First-principles data

Compound & Space group & Method & Average volume per atom [Å³ per atom] \\
\hline
krypton & Fm$\bar{3}$m, No. 225 & r²SCAN+D3(BJ) & 46.3 \\
IrCo$_3$ & Pm$\bar{3}$m, No. 221 & PBEsol & 11.5 \\